Task: estimate the RPBE ΔSCF on r2SCAN+rVV10 geometries result for a surface Ti atom (bonded to 5 N, and to S of the adsorbate; 0.1 Å below the adsorbate-free surface's top heavy atom) beside intact adsorbed HexSH on clean TiN(100) slab (surface coverage 0.86 nm⁻²) (remark: its lab check passed, but had no case like this; its calibration, in a metal, may not carry over).
Answer: core-level Ti 2p3/2 binding energy (from the Fermi level, calibrated to one measured line) 454.81 eV

Task: estimate the RPBE ΔSCF on r2SCAN+rVV10 geometries result for a surface Ti atom (bonded to H and 8 Si, and to C and Al of the adsorbate; 0.1 Å above the adsorbate-free surface's top heavy atom) beside reacted AlMe2Cl (inserted into a surface bond) on clean C54 TiSi₂(001) surface (surface coverage 0.64 nm⁻²) (remark: its lab check passed, but had no case like this; the thin slab distorts; the surface is metastable, as it has a lower form; its calibration, in a metal, may not carry over; other products may be lower).
Answer: core-level Ti 2p3/2 binding energy (from the Fermi level, calibrated to one measured line) 454.02 eV

Q: What does r2SCAN ΔSCF on r2SCAN+rVV10 geometries give for a surface Ti atom (bonded to 5 O, and to Cl of the adsorbate; 0.4 Å below the adsorbate-free surface's top heavy atom) beside reacted SiMe3Cl (split into C3H9Si (on O) and Cl (on Ti)) on pristine anatase TiO₂(101) (surface coverage 0.86 nm⁻²) (remark: its lab check passed, but had no case like this; its calibration, in a metal, may not carry over; other products may be lower; less sure for a transition metal in a compound)?
A: The core-level Ti 2p3/2 binding energy (from the vacuum level of the adsorbate-free surface, calibrated to one measured line) is 463.32 eV.

Q: What does PBEsol ΔSCF on r2SCAN geometries give for a Ti atom (bonded to 5 N at 1.96 to 2.13 Å and 1 O at 2.24 Å; bonded to the added O; 2.0 Å into the electrode from the electrode's outer plane) at O on N's site (4.3 Å into the electrode from the electrode's outer plane) in a stack of metal-insulator-metal stack (amorphous HfO₂, TiN(001) electrodes, O excess of 5.2 atoms/nm²) (remark: atoms' shifts narrowly missed their lab check; one small model of the interface; the stack has a lower, rebuilt form)?
A: The core-level Ti 2p3/2 binding energy (from the Fermi level, calibrated to one measured line) is 455.83 eV, the core-level Ti 2p binding-energy shift (relative to the mean line inside the electrode without the defect) is 0.33 eV, the initial-state part of the Ti 2p shift (relative to the mean line inside the electrode without the defect) is 0.32 eV and the final-state (screening) part of the Ti 2p shift (relative to the mean line inside the electrode without the defect) is 0.01 eV.

Task: estimate the LAK ΔSCF on r2SCAN geometries result for a Ti atom (bonded to 1 O at 2.05 Å and 5 N at 2.08 to 2.15 Å; bonded to the added O; 4.2 Å into the electrode from the electrode's outer plane) at interstitial O (2.4 Å into the electrode from the electrode's outer plane) in a stack of stack of ZrO₂ (monoclinic, (010) orientation) between TiN(001) electrodes with its oxygen content raised by 5.5 atoms/nm² (remark: atoms' shifts narrowly missed their lab check; one small model of the interface; includes a wider rearrangement of the stack; atoms move off their sites).
Answer: core-level Ti 2p3/2 binding energy (from the Fermi level, calibrated to one measured line) 455.01 eV and core-level Ti 2p binding-energy shift (relative to the mean line inside the electrode without the defect) 0.09 eV